1. C in place of Si at the interface of NiSi(010) on Si(001), 1.69×10¹⁴ per cm²: r²SCAN (remark: another sort of site lies lower; an idealized interface; this method failed its lab check) impurity energy on the Si sublattice in the first atomic plane of NiSi, referenced to the principal interfacial site 0.00 eV, E<sub>rel</sub> (Ni site, NiSi interior, main interface site = 0) 1.50 eV, E<sub>rel</sub> (Si site, NiSi interior, main interface site = 0) 2.59 eV